* HfO2 (Pca2_1), Mg substituting for Hf complexed with Mg substituting for Hf (MgHf–MgHf), charge -1, spin 1/2, about C1 symmetry, nucleus: O with 1 O at 1.33 Å, 2 Mg at 2.25 to 2.30 Å and 1 Hf at 2.50 Å, 1.33 Å from the atom with the most spin: r2SCAN on HSE06 geometries (remark: this charge is never the stable one; the electron may be partly the host's own; in a test radical the isotropic part was over 25% off the all-electron value) ¹⁷O A_iso -49.5 MHz, ¹⁷O dipolar hyperfine coupling T (A∥ = a_iso + 2T) -70.0 MHz
* rearranged form of bare C54-TiSi2(001), after adsorbing 7.7 Br per nm², removal of one surface atom as TiBr4(g), 1.57 nm² cell: rev-vdW-DF2//r2SCAN+rVV10 (remark: not checked against measurements; a rebuilt layer, which a real surface needn't reach; an upper bound) lowest-energy removal cost among the sites examined, any ligands taken off the surface 1.48 eV
* amorphous InGaZnO4 surface carrying 6.9 × 10¹⁴ OH/cm², band of the bend of OH bonded to Ga (the higher in wavenumber of 2 such; one mode per cell) at the reacting site after the step O-H* + O-AlMe2* → (O)2AlMe* + CH4 (earlier: AlMe3 monomer binds at O-H and loses Me as CH4), 1.2 nm² cell: DFT (PBEsol) (remark: not checked against measurements; one small patch, and a learned potential made the glass; another conformer than in r2SCAN+rVV10; the product may have lower forms; rough, from few k-points) in-plane infrared intensity Ix + Iy per cell 110 km/mol
* amorphous Ga-Zn oxide (Ga:Zn = 2:1), O atom (neighbours Ga at 1.83 Å (which has 4 O), Ga at 1.87 Å (4 O), Zn at 1.94 Å (3 O); 2.61 Å from the defect) at interstitial H (charge -1; as H on metal; nearest metals Zn at 1.6 Å, Zn at 1.7 Å, Zn at 2.8 Å, Ga at 3.0 Å and Zn at 3.1 Å): HSE06 on r2SCAN geometries (remark: such values missed their lab check; a learned potential made the glass; usually not the lowest form at this charge) ¹⁷O quadrupole coupling constant (C_Q) 5.37 MHz, electric-field-gradient (EFG) asymmetry η 0.21
* bilayer of GaSe-type GaInS2 (S-Ga-In-S from the bottom) midway between AbbA BccB and AbbA CaaC stacking, sites lettered from the bottom, anions in capitals: HSE06-D3(BJ) on r2SCAN+rVV10 geometries (remark: not checked against measurements; sensitive to the layer spacing, which this method didn't relax) sliding energy measured from the AbbA BccB registry 23.86 meV per unit cell
* the reaction Ir(MeCp)(chd)* → Ir(MeCp)* + chd* on Ir(211) precovered with 1.6 (MeCp) per nm², 1.82 nm² cell, chd: 1,3-cyclohexadiene: optB88-vdW//rev-vdW-DF2 (remark: the same calculation in rev-vdW-DF2 missed its lab check on clean surfaces' barriers; the clean surface's value is doubtful) ΔEa,app (covered − clean), with gas-phase reference states 2.48 eV
* 4H-CSi (P6_3mc), O interstitial defect complexed with Mg substituting for Si (O_i–Mg_Si), 4H polytype, charge -1, Cs symmetry, local vibrational mode: the highest of 2, mainly a stretch of C-O: PBEsol at r2SCAN's lattice harmonic frequency ω 1269 1/cm
* β-Ga2O3 (C2/m), N substituting for O complexed with Ca substituting for Ga (NO–CaGa), charge +3, spin 1/2, on the O site with 3 Ga at a mean 1.91 Å and the Ga site with 6 O at a mean 2.00 Å, about C1 symmetry, nucleus: O with 1 N at 1.36 Å and 2 Ga at 2.02 to 2.15 Å, 1.36 Å from the atom with the most spin: HSE06 hybrid DFT (remark: the sign means little, as η is near 1) quadrupolar coupling constant χ of oxygen-17 -12.1 MHz, EFG asymmetry (Vxx − Vyy)/Vzz 0.91